Computed values

WNi3Pt (Cm) by PET-OMat-S (machine-learned potential) => transverse speed of sound in a polycrystal 2.524 km/s, elastic Debye temperature 360.9 K
Mn4FeNi3 (Fmm2) by MEAM (force field) => transverse speed of sound in a polycrystal 2.569 km/s, elastic Debye temperature 377.3 K
LaTaN2O (Ima2) by PBEsol => transverse speed of sound in a polycrystal 2.697 km/s, elastic Debye temperature 384.1 K
ordered LiMg0.5Zn0.5H3 (R3) by HISS => transverse speed of sound in a polycrystal 3.884 km/s, elastic Debye temperature 619.1 K
Lu2ScSn3O6 (C2/m) by SevenNet-l3i5 (machine-learned potential) => transverse speed of sound in a polycrystal 2.625 km/s, elastic Debye temperature 346.1 K
LaYLuAlO6 (R3) by SevenNet-l3i5 (machine-learned potential) => transverse speed of sound in a polycrystal 3.187 km/s, elastic Debye temperature 454.6 K
CdHg2Zn3S6 (Pmm2) by PBEsol => transverse speed of sound in a polycrystal 2.028 km/s, elastic Debye temperature 242.3 K
NbNiGe (I4/mmm) by PBEsol => transverse speed of sound in a polycrystal 3.334 km/s, elastic Debye temperature 459.2 K
AlB4N5 (Imm2) by GFN1-xTB (tight binding) => transverse speed of sound in a polycrystal 8.102 km/s, elastic Debye temperature 1400 K
Lu3ScHf2C4 (C2) by PET-MAD-S 1.6 (machine-learned potential) => transverse speed of sound in a polycrystal 2.914 km/s, elastic Debye temperature 377.8 K
Ba2C2Te (C2/m) by HISS => transverse speed of sound in a polycrystal 1.627 km/s, elastic Debye temperature 173.3 K
PbMoF6 (R-3) by PBEsol => transverse speed of sound in a polycrystal 1.198 km/s, elastic Debye temperature 145.2 K
BeCu2GeSeS3 (Cm) by PBEsol => transverse speed of sound in a polycrystal 2.939 km/s, elastic Debye temperature 376.1 K
Mg2Cd4SeS3Te2 (P1) by PBEsol => transverse speed of sound in a polycrystal 1.819 km/s, elastic Debye temperature 201.8 K
BAl4As4Sb (Imm2) by r²SCAN => transverse speed of sound in a polycrystal 3.356 km/s, elastic Debye temperature 394.9 K
BeMn3Te4 (P3m1) by PBEsol (remark: not the ground state) => transverse speed of sound in a polycrystal 1.579 km/s, elastic Debye temperature 173.9 K
SnGeSi4 (Imm2) by PBEsol => transverse speed of sound in a polycrystal 3.654 km/s, elastic Debye temperature 426.6 K
ordered Zr2Ni2Al0.5Ga0.5Sb (I-4) by PBEsol => transverse speed of sound in a polycrystal 3.298 km/s, elastic Debye temperature 418.4 K
MgBe3Se3Te (Pmm2) by PBEsol => transverse speed of sound in a polycrystal 2.813 km/s, elastic Debye temperature 342.2 K
YSc4InN6 (Pmmm) by PBEsol => transverse speed of sound in a polycrystal 5.020 km/s, elastic Debye temperature 723.4 K
MgCdZnS3 (P1) by r²SCAN => transverse speed of sound in a polycrystal 2.510 km/s, elastic Debye temperature 297.7 K
ordered Eu5Mg0.5Cd0.5 (I4/mmm) by r²SCAN => transverse speed of sound in a polycrystal 1.369 km/s, elastic Debye temperature 133.3 K
Zr6AlGa2N3 (C2/m) by SevenNet-0 (machine-learned potential) => transverse speed of sound in a polycrystal 2.555 km/s, elastic Debye temperature 335.9 K
AgAu (Pmma) by r²SCAN => transverse speed of sound in a polycrystal 1.448 km/s, elastic Debye temperature 187.8 K
CrFe2Ir9 (P-3m1) by MACE-MPA-0 (machine-learned potential) => transverse speed of sound in a polycrystal 3.317 km/s, elastic Debye temperature 453.9 K
IrNi (Pmmn) by AM05 => transverse speed of sound in a polycrystal 2.956 km/s, elastic Debye temperature 425.6 K
TlInPBi (Cc) by MACE-MPA-0 (machine-learned potential) => transverse speed of sound in a polycrystal 1.341 km/s, elastic Debye temperature 139.7 K
ordered Sc2Hf0.5Ti0.5In3 (I4/mmm) by MACE-MPA-0 (machine-learned potential) => transverse speed of sound in a polycrystal 2.483 km/s, elastic Debye temperature 294.3 K
Ge3PO4F3 (P1) by r²SCAN => transverse speed of sound in a polycrystal 1.653 km/s, elastic Debye temperature 214.2 K
Li2ZnIn2Se4S (Cm) by r²SCAN => transverse speed of sound in a polycrystal 2.031 km/s, elastic Debye temperature 231.9 K
ScSbO4 (Cmmm) by PBEsol => transverse speed of sound in a polycrystal 4.142 km/s, elastic Debye temperature 602.0 K
ordered Sr0.5Ca0.5PdO3 (Amm2) by SevenNet-0+D3(BJ) (machine-learned potential) (remark: doubtful: it relaxed to a cell whose proportions differ from the given one's by over 8%) => transverse speed of sound in a polycrystal 3.145 km/s, elastic Debye temperature 459.4 K